Calculated properties

CdI2-type palladium ditelluride | r²SCAN | root mean square Fermi velocity 7.92 10⁵ m/s | a-axis plasma frequency 5.87 eV | ωp (E ∥ b) 5.87 eV | plasma frequency along the c axis 5.38 eV